{"formula": "Ba7Pt5", "sg": "C2/m, #12", "xc": "r²SCAN", "worst-axis resistivity scaling figure of merit ρ_0 × λ [×10⁻¹⁶ Ω m²]": 45.9}
{"formula": "CoB", "sg": "I41/amd, #141", "xc": "r²SCAN", "worst-axis resistivity scaling figure of merit ρ_0 × λ [×10⁻¹⁶ Ω m²]": 30.8, "current spin polarisation P [%]": -2}
{"formula": "Sr2AgGa3Al4", "sg": "P-4m2", "xc": "r²SCAN", "worst-axis resistivity scaling figure of merit ρ_0 × λ [×10⁻¹⁶ Ω m²]": 73.0}
{"formula": "Y2Co2Ga", "sg": "Cmmm", "xc": "r²SCAN", "worst-axis resistivity scaling figure of merit ρ_0 × λ [×10⁻¹⁶ Ω m²]": 36.1}
{"formula": "TiMoSn4", "sg": "I4/mcm, #140", "xc": "r²SCAN", "worst-axis resistivity scaling figure of merit ρ_0 × λ [×10⁻¹⁶ Ω m²]": 37.9}
{"formula": "Ta5Ru6Ge", "sg": "Immm", "xc": "r²SCAN", "worst-axis resistivity scaling figure of merit ρ_0 × λ [×10⁻¹⁶ Ω m²]": 19.1}
{"formula": "Ni4Rh5", "sg": "I4/mmm", "xc": "r²SCAN", "worst-axis resistivity scaling figure of merit ρ_0 × λ [×10⁻¹⁶ Ω m²]": 8.90, "current spin polarisation P [%]": 36}
{"formula": "MgNiP", "sg": "Pnma", "xc": "r²SCAN", "worst-axis resistivity scaling figure of merit ρ_0 × λ [×10⁻¹⁶ Ω m²]": 37.8}
{"formula": "Sr2Pt4Ge3Sb", "sg": "P-4m2, #115", "xc": "r²SCAN", "worst-axis resistivity scaling figure of merit ρ_0 × λ [×10⁻¹⁶ Ω m²]": 68.4}
{"formula": "LaCu4P3", "sg": "P4/nmm, #129", "xc": "r²SCAN", "worst-axis resistivity scaling figure of merit ρ_0 × λ [×10⁻¹⁶ Ω m²]": 39.4}
{"formula": "Ca2Cu3AgP4", "sg": "P-4m2, #115", "xc": "r²SCAN", "worst-axis resistivity scaling figure of merit ρ_0 × λ [×10⁻¹⁶ Ω m²]": 55.8}
{"formula": "Ti3ReRh2", "sg": "P4/mmm, #123", "xc": "r²SCAN", "worst-axis resistivity scaling figure of merit ρ_0 × λ [×10⁻¹⁶ Ω m²]": 19.7}
{"formula": "Zr2CoCu", "sg": "P21/m", "xc": "r²SCAN", "worst-axis resistivity scaling figure of merit ρ_0 × λ [×10⁻¹⁶ Ω m²]": 24.8}
{"formula": "Ag5BiSe6", "sg": "C2/m, #12", "xc": "r²SCAN", "worst-axis resistivity scaling figure of merit ρ_0 × λ [×10⁻¹⁶ Ω m²]": 59.5}
{"formula": "ZnIn4Sn", "sg": "P21/c, #14", "xc": "r²SCAN", "worst-axis resistivity scaling figure of merit ρ_0 × λ [×10⁻¹⁶ Ω m²]": 18.3}
{"formula": "Na4Pu3ZrS8", "sg": "R-3m, #166", "xc": "r²SCAN", "worst-axis resistivity scaling figure of merit ρ_0 × λ [×10⁻¹⁶ Ω m²]": 333, "current spin polarisation P [%]": 100}